Ba2PtZn7 intermetallic in P-4m2 / DFT (r2SCAN) / barium electric field gradient (Vzz) -3.90 ×10²¹ V/m² / EFG asymmetry (Ba) 0.48 / absolute value of the nuclear quadrupole coupling constant of barium 22.3 MHz / highest Ba NQR frequency 11.5 MHz
Br3ClMnTl2 in Immm / r2SCAN+U+rVV10 / chlorine electric field gradient (Vzz) 9.26 ×10²¹ V/m² / EFG asymmetry (Cl) 0.13 / absolute value of the nuclear quadrupole coupling constant of chlorine 18.3 MHz / highest Cl NQR frequency 9.17 MHz